Simulation summary

formula  system  functional  remark  result
GaF3 + BH3 → GaHF2 + BH2F (gas-phase ligand exchange)  -  transition-state theory with Eckart tunneling on r²SCAN-D4//ωB97X-D3(BJ)  not checked against measurements; in ωB97M-V at 300 °C it's limited by collisions, so only an upper bound; overstated, as the saddle lies below the reactants  log10 rate constant (cm3 molecule-1 s-1, 100 °C, high-P limit) -9.2; log10 rate constant (cm3 molecule-1 s-1, 200 °C, high-P limit) -9.2; log10 rate constant (cm3 molecule-1 s-1, 300 °C, high-P limit) -9.1; log10 rate constant (cm3 molecule-1 s-1, 400 °C, high-P limit) -9.1
homogeneous gas reaction MoOCl3 + SiCl2 → MoO(SiCl3)Cl2 (bond insertion)  -  transition-state theory with Eckart tunneling on ωB97M-V//ωB97X-D3(BJ)  this method missed its lab check on rates; in ωB97M-V at 300 °C it's limited by collisions, so only an upper bound; overstated, as the saddle lies below the reactants; may be far slower at low pressure  log10 rate constant (cm3 molecule-1 s-1, 100 °C, high-P limit) -9.6; log10 rate constant (cm3 molecule-1 s-1, 200 °C, high-P limit) -9.5; log10 rate constant (cm3 molecule-1 s-1, 300 °C, high-P limit) -9.5; log10 rate constant (cm3 molecule-1 s-1, 400 °C, high-P limit) -9.4
SiHCl3 + Si2H6 → SiH2Cl2 + SiH3SiH2Cl (gas-phase ligand exchange)  -  transition-state theory with Eckart tunneling on r²SCAN-D4//ωB97X-D3(BJ)  not checked against measurements  log10 rate constant (cm3 molecule-1 s-1, 100 °C, high-P limit) -38.3; log10 rate constant (cm3 molecule-1 s-1, 200 °C, high-P limit) -33.1; log10 rate constant (cm3 molecule-1 s-1, 300 °C, high-P limit) -29.7; log10 rate constant (cm3 molecule-1 s-1, 400 °C, high-P limit) -27.3
gas-phase oxidative addition Ru(C2H5)Cp(CO) + Si2H6 → Ru(C2H5)(SiH3)2Cp(CO)  -  transition-state theory with Eckart tunneling on r²SCAN-D4//ωB97X-D3(BJ)  the same calculation in ωB97M-V missed its lab check on rates; may be far slower at low pressure  log10 rate constant (cm3 molecule-1 s-1, 100 °C, high-P limit) -20.6; log10 rate constant (cm3 molecule-1 s-1, 200 °C, high-P limit) -19.4; log10 rate constant (cm3 molecule-1 s-1, 300 °C, high-P limit) -18.5; log10 rate constant (cm3 molecule-1 s-1, 400 °C, high-P limit) -17.9
gas-phase silylation MoCp(CO)2(NO) + SiH4 → Mo(SiH3)(CO)2(NO) + CpH  -  transition-state theory with Eckart tunneling on PW6B95-D3(BJ)//ωB97X-D3(BJ)  not checked against measurements  log10 rate constant (cm3 molecule-1 s-1, 100 °C, high-P limit) -46.3; log10 rate constant (cm3 molecule-1 s-1, 200 °C, high-P limit) -39.3; log10 rate constant (cm3 molecule-1 s-1, 300 °C, high-P limit) -34.8; log10 rate constant (cm3 molecule-1 s-1, 400 °C, high-P limit) -31.5
the gas-phase silylation Ru(CH3)Cp(CO)2 + SiH4 → Ru(SiH3)Cp(CO)2 + CH4  -  transition-state theory with Eckart tunneling on PW6B95-D3(BJ)//ωB97X-D3(BJ)  not checked against measurements; part of the path wasn't followed, so the barrier may be higher  log10 rate constant (cm3 molecule-1 s-1, 100 °C, high-P limit) -34.5; log10 rate constant (cm3 molecule-1 s-1, 200 °C, high-P limit) -29.9; log10 rate constant (cm3 molecule-1 s-1, 300 °C, high-P limit) -26.9; log10 rate constant (cm3 molecule-1 s-1, 400 °C, high-P limit) -24.7
gas-phase oxidative addition CoCp(CO) + H2 → CoH2Cp(CO)  -  transition-state theory with Eckart tunneling on PBE0-D3(BJ)//ωB97X-D3(BJ)  the same calculation in ωB97M-V missed its lab check on rates; needs a change of spin, so may be far slower; overstated, as the saddle lies below the reactants; may be far slower at low pressure; a path in another spin may be far faster  base-10 logarithm of the bimolecular rate constant in cm³ molecule⁻¹ s⁻¹ for the singlet path at 100 °C in the high-pressure limit -11.8; base-10 logarithm of the bimolecular rate constant in cm³ molecule⁻¹ s⁻¹ for the singlet path at 200 °C in the high-pressure limit -12.1; base-10 logarithm of the bimolecular rate constant in cm³ molecule⁻¹ s⁻¹ for the singlet path at 300 °C in the high-pressure limit -12.3; base-10 logarithm of the bimolecular rate constant in cm³ molecule⁻¹ s⁻¹ for the singlet path at 400 °C in the high-pressure limit -12.4
the gas-phase reaction Si(CH3)3(N(CH3)2) + cyclo[OSiH2OSiH2OSiH2] → Si(CH3)3(OSiH2OSiH2OSiH2N(CH3)2)  second reactant: a molecular model of a siloxane ring of three Si; surface modeled: silica  transition-state theory with Eckart tunneling on r²SCAN-D4//ωB97X-D3(BJ)  not checked against measurements  log10 rate constant (cm3 molecule-1 s-1, 100 °C, high-P limit) -30.5; log10 rate constant (cm3 molecule-1 s-1, 200 °C, high-P limit) -27.6; log10 rate constant (cm3 molecule-1 s-1, 300 °C, high-P limit) -25.6; log10 rate constant (cm3 molecule-1 s-1, 400 °C, high-P limit) -24.2
addition RuO4(g) + H2(g) → RuO2(OH)2(g)  -  transition-state theory with Eckart tunneling on PW6B95-D3(BJ)//ωB97X-D3(BJ)  not checked against measurements; may be far slower at low pressure  log10 rate constant (cm3 molecule-1 s-1, 100 °C, high-P limit) -19.4; log10 rate constant (cm3 molecule-1 s-1, 200 °C, high-P limit) -17.8; log10 rate constant (cm3 molecule-1 s-1, 300 °C, high-P limit) -16.7; log10 rate constant (cm3 molecule-1 s-1, 400 °C, high-P limit) -15.9
the gas-phase abstraction WOCl4 + CH3 → WOCl3 + CH3Cl  -  transition-state theory with Eckart tunneling on r²SCAN-D4//ωB97X-D3(BJ)  not checked against measurements; strong spin-orbit coupling is left out  log10 rate constant (cm3 molecule-1 s-1, 100 °C, high-P limit) -11.9; log10 rate constant (cm3 molecule-1 s-1, 200 °C, high-P limit) -11.9; log10 rate constant (cm3 molecule-1 s-1, 300 °C, high-P limit) -11.9; log10 rate constant (cm3 molecule-1 s-1, 400 °C, high-P limit) -11.9
gas-phase protolysis Ir(C2H4)2Cp + CH3OH → Ir(C2H4)2(CH3O) + CpH  -  transition-state theory with Eckart tunneling on PW6B95-D3(BJ)//ωB97X-D3(BJ)  the same calculation in ωB97M-V missed its lab check on rates  log10 rate constant (cm3 molecule-1 s-1, 100 °C, high-P limit) -35.4; log10 rate constant (cm3 molecule-1 s-1, 200 °C, high-P limit) -29.9; log10 rate constant (cm3 molecule-1 s-1, 300 °C, high-P limit) -27.0; log10 rate constant (cm3 molecule-1 s-1, 400 °C, high-P limit) -25.1
vapor-phase conversion of RhCl(PF3)2 and CH3 into Rh(PF3)2 and CH3Cl by an abstraction mechanism  -  transition-state theory with Eckart tunneling on r²SCAN-D4//ωB97X-D3(BJ)  not checked against measurements  log10 rate constant (cm3 molecule-1 s-1, 100 °C, high-P limit) -16.7; log10 rate constant (cm3 molecule-1 s-1, 200 °C, high-P limit) -15.9; log10 rate constant (cm3 molecule-1 s-1, 300 °C, high-P limit) -15.4; log10 rate constant (cm3 molecule-1 s-1, 400 °C, high-P limit) -15.0
SiH2I2 + Al(CH3)3 → SiHI2CH3 + AlH(CH3)2 (gas-phase ligand exchange)  -  transition-state theory with Eckart tunneling on CCSD(T)//ωB97X-D3(BJ)  not checked against measurements; its basis overbinds saddles with such heavy atoms, so the barrier is probably too low  log10 rate constant (cm3 molecule-1 s-1, 100 °C, high-P limit) -25.1; log10 rate constant (cm3 molecule-1 s-1, 200 °C, high-P limit) -23.1; log10 rate constant (cm3 molecule-1 s-1, 300 °C, high-P limit) -21.7; log10 rate constant (cm3 molecule-1 s-1, 400 °C, high-P limit) -20.8
oxidative addition reaction Ru(CH2CHCH2)2 + H2 → RuH2(CH2CHCH2)2 in the gas phase  -  transition-state theory with Eckart tunneling on r²SCAN-D4//ωB97X-D3(BJ)  the same calculation in ωB97M-V missed its lab check on rates; in ωB97M-V at 300 °C it's limited by collisions, so only an upper bound; overstated, as the saddle lies below the reactants; may be far slower at low pressure  log10 rate constant (cm3 molecule-1 s-1, 100 °C, high-P limit) -8.8; log10 rate constant (cm3 molecule-1 s-1, 200 °C, high-P limit) -8.8; log10 rate constant (cm3 molecule-1 s-1, 300 °C, high-P limit) -8.7; log10 rate constant (cm3 molecule-1 s-1, 400 °C, high-P limit) -8.7
homogeneous gas-phase protolytic reaction between MoF6 and H2O2 producing Mo(OOH)F5 and HF  -  transition-state theory with Eckart tunneling on CCSD(T)//ωB97X-D3(BJ)  the same calculation in ωB97M-V missed its lab check on rates; its basis overbinds saddles with such heavy atoms, so the barrier is probably too low  log10 rate constant (cm3 molecule-1 s-1, 100 °C, high-P limit) -22.0; log10 rate constant (cm3 molecule-1 s-1, 200 °C, high-P limit) -20.3; log10 rate constant (cm3 molecule-1 s-1, 300 °C, high-P limit) -19.2; log10 rate constant (cm3 molecule-1 s-1, 400 °C, high-P limit) -18.3
gas-phase oxidative addition Mo(CH2CHCH2)Cp(CO) + SiH2Cl2 → MoH(CH2CHCH2)(SiHCl2)Cp(CO)  -  transition-state theory with Eckart tunneling on PW6B95-D3(BJ)//ωB97X-D3(BJ)  the same calculation in ωB97M-V missed its lab check on rates; may be far slower at low pressure  log10 rate constant (cm3 molecule-1 s-1, 100 °C, high-P limit) -15.6; log10 rate constant (cm3 molecule-1 s-1, 200 °C, high-P limit) -15.6; log10 rate constant (cm3 molecule-1 s-1, 300 °C, high-P limit) -15.6; log10 rate constant (cm3 molecule-1 s-1, 400 °C, high-P limit) -15.5